First-principles data

Task: estimate the DFT (PBEsol) result for Zn$_{2}$AgPd(110) (space group Fm$\bar{3}$m, #225) (t$_{film}$ = 8.7 Å).
Answer: surface energy 1.20 J/m2

Q: What does PBEsol+D3(BJ) give for Cs$_{3}$ClBr$_{2}$(10$\bar{1}$0) (space group P$\bar{3}$m1, #164) (t$_{film}$ = 13.0 Å) (remark: doubtful: it includes the strain energy of another functional's geometry)?
A: The surface energy is 0.38 J/m2.

Task: estimate the hybrid DFT (HSE06) result for Fe$_{3}$Cr$_{3}$GeAs$_{2}$(10$\bar{1}$0) (space group P$\bar{6}$2m, #189) (t$_{film}$ = 10.2 Å) (remark: doubtful: it includes the strain energy of another functional's geometry).
Answer: surface energy 0.64 J/m2

Task: estimate the vdW-DF-cx result for Ru$_{3}$Ta(0001) (space group P6$_{3}$/mmc, #194) (t$_{film}$ = 8.7 Å) (remark: doubtful: it includes the strain energy of another functional's geometry).
Answer: surface energy 2.75 J/m2

Task: estimate the r²SCAN+SOC result for RuMo$_{2}$Nb$_{3}$(010) (space group Cmmm, #65) (t$_{film}$ = 20.2 Å) (remark: doubtful: it includes the strain energy of another functional's geometry).
Answer: surface energy 2.67 J/m2

Task: estimate the DFT (PBEsol) result for the (11-20) surface of Mn2ZnC (space group R-3m) (4.2 Å film).
Answer: surface energy 2.46 J/m2

Q: What does DFT (r2SCAN) give for Pt$_{2}$V$_{3}$Nb$_{3}$(10$\bar{1}$0) (space group R32, #155) (t$_{film}$ = 6.1 Å)?
A: The surface energy is 2.72 J/m2.

Task: estimate the hybrid DFT (HSE06) result for the (110) surface of YAlC (space group Cmcm) (6.5 Å film) (remark: doubtful: it includes the strain energy of another functional's geometry).
Answer: surface energy 1.97 J/m2

Task: estimate the TM result for Ir$_{3}$HfSc$_{2}$(110) (space group P4/mmm, #123) (t$_{film}$ = 8.8 Å) (remark: doubtful: it includes the strain energy of another functional's geometry).
Answer: surface energy 2.28 J/m2

Task: estimate the HISS result for the (110) surface of CoAgCu4 (space group P4mm) (7.3 Å film) (remark: doubtful: it includes the strain energy of another functional's geometry).
Answer: surface energy 1.09 J/m2

Task: estimate the HISS result for GaLa$_{5}$Se$_{4}$(100) (space group I4/m, #87) (t$_{film}$ = 14.4 Å) (remark: doubtful: it includes the strain energy of another functional's geometry).
Answer: surface energy 0.89 J/m2

Q: What does EAM (force field) give for Al$_{3}$Cu$_{8}$(100) (space group C2/m, #12) (t$_{film}$ = 11.9 Å)?
A: The surface energy is 1.58 J/m2.

Q: What does WC give for a (110)-oriented surface of tetrataenite (NiFe) (t$_{film}$ = 7.0 Å)?
A: The surface energy is 3.07 J/m2.

Q: What does DFT (PBEsol) give for a (010)-oriented surface of Sr$_{2}$SiO$_{4}$ (strontium orthosilicate) (space group Fddd, #70) (t$_{film}$ = 5.1 Å)?
A: The surface energy is 0.64 J/m2.

Q: What does r²SCAN+SOC give for a (010)-oriented surface of CoAsS (cobalt sulfarsenide) (space group Pmn2$_{1}$, #31) (t$_{film}$ = 9.1 Å) (remark: doubtful: it includes the strain energy of another functional's geometry)?
A: The surface energy is 1.88 J/m2.

Q: What does MACE-MPA-0 (machine-learned potential) give for the (11-20) surface of LaCrAs2 (space group R-3m) (4.0 Å film)?
A: The surface energy is 0.84 J/m2.

Q: What does LDA (VWN) give for ordered Na$_{0.5}$Li$_{0.5}$TaS$_{2}$(11$\bar{2}$0) (space group P$\bar{3}$m1, #164) (t$_{film}$ = 8.3 Å) (remark: doubtful: it includes the strain energy of another functional's geometry)?
A: The surface energy is 1.75 J/m2.

Task: estimate the hybrid DFT (HSE06) result for Ga$_{4}$InNAs$_{4}$(11$\bar{2}$0) (space group R3m, #160) (t$_{film}$ = 3.9 Å) (remark: doubtful: it includes the strain energy of another functional's geometry).
Answer: surface energy 0.46 J/m2

Q: What does PET-MAD-S 1.6 (machine-learned potential) give for Cd$_{2}$Mg$_{2}$KAs$_{3}$(11$\bar{2}$0) (space group R$\bar{3}$m, #166) (t$_{film}$ = 4.4 Å)?
A: The surface energy is 0.52 J/m2.

Q: What does DFT (PBEsol) give for Ni$_{2}$Sc$_{3}$Mg(110) (space group P4/mmm, #123) (t$_{film}$ = 8.9 Å)?
A: The surface energy is 1.28 J/m2.

Task: estimate the hybrid DFT (HSE06) result for Hg$_{2}$Rb$_{4}$O(110) (space group C2/m, #12) (t$_{film}$ = 4.1 Å) (remark: doubtful: it includes the strain energy of another functional's geometry).
Answer: surface energy 0.16 J/m2

Q: What does hybrid DFT (HSE06) give for SnPb$_{4}$Se$_{2}$Te$_{3}$(100) (space group I4mm, #107) (t$_{film}$ = 8.9 Å)?
A: The surface energy is 0.19 J/m2.

Task: estimate the DFT (PBEsol) result for IrKSe$_{2}$(11$\bar{2}$0) (space group R$\bar{3}$m, #166) (t$_{film}$ = 5.8 Å).
Answer: surface energy 0.82 J/m2

Q: What does MACE-MPA-0 (machine-learned potential) give for the (311) surface of SmH2 (space group Fm-3m) (8.2 Å film)?
A: The surface energy is 1.37 J/m2.